crystal	symmetry	system	functional	average volume per atom [A^3/atom]
SrSnCuSe₃	P2₁/m	-	DFT-r2SCAN	25.6
CoNiAg₂	P6̄m2	-	DFT-PBEsol	13.7
vacancy-ordered double perovskite cesium hafnium bromide	Fm3̄m	-	DFT-PBEsol	34.7
BaSrAu₃	Amm2	2 GPa	SOGGA	26.3